We ran LDA on As(Si) (next to 4 Ge, 1 Mo, 1 Si and 4 W) in orthorhombic MoW₂Ge₂Si₄ [Imm2, No. 44] (site fraction 1/12) and found that its mean density of states in a window of roughly ±0.4 eV centred on EF is 0.199 states/eV per atom.
When the (001) surface plane of cubic Ag (silver) [Fm3̄m, No. 225] (slab thickness = 10.1 Å) is calculated with PET-OMAD-S (machine-learned potential), the surface energy σ is 1.16 J/m2. Measurements on Ag (Fm-3m) find a mean surface energy of 1.14 J/m² (crystal-vapor).
When the (11-20) surface of AlB2-type CaGa2 [P6/mmm] (4.3 Å film) is calculated with PBEsol, the workfunction is 3.46 eV.
When V(As)× (next to 1 Al and 3 Ga) in monoclinic AlGa₂As₃ [Cm, No. 8] (-1% biaxial strain in the (001) plane, 30-atom supercell) is calculated with PBEsol, the average outward relaxation of the first-neighbor shell around the defect is -0.363 Å and the displacement d_max of the most displaced host atom is 0.477 Å.
When the (11-20) surface of Ba2N [R-3m] (9.8 Å film) is calculated with PBEsol, the surface energy σ is 0.34 J/m2.
We ran PBE on Mg2Hg3STe4 [Cm] and found that its lattice parameter a is 15.07 Å, its unit-cell edge length b is 4.563 Å and its lattice constant c is 11.16 Å.
When the (010) surface of Ta2AsP [Imm2] (5.1 Å film) is calculated with PBE, the workfunction is 4.51 eV.
We ran PBE on monoclinic Zn₆TeSO₄ [Cm, No. 8] and found that its harmonic average of the effective mass of holes over crystal directions is 2.117 mₑ and its alloy formation enthalpy from the Cmc21 parent compounds Zn₃SO₂ and Zn₃TeO₂ is 10.94 meV atom⁻¹.